PBEsol run on cubic cadmium(II) sulfide in F-43m, -3% (001) biaxial strain finished: density = 4.968 g/cm³, mean distance to the nearest neighbour = 2.506 Å, shortest distance from S to its first shell of neighbours = 2.506 Å, longest distance from S to its first shell of neighbours = 2.506 Å, strain normal to the (001) plane = 4.303 % [measured: unstrained CdS (cubic, F-43m): density = 4.82 g/cm³]